[rev-vdW-DF2] BH3 adsorbed on the Ir(211) surface with 1.6 preadsorbed acetylacetonate ligands per nm², 1.82 nm² cell, acac: acetylacetonate (remark: a bond is so stretched that an adsorbate may be little more than its pieces; an adsorbed state may be short-lived; the layer has a lower arrangement that the search missed; the search may have missed a lower arrangement of the layer): shortest B–Ir bond length between adsorbate and surface = 2.19 Å, shortest H–Ir bond length between adsorbate and surface = 1.67 Å, d(B–H) in the adsorbate = 1.22 Å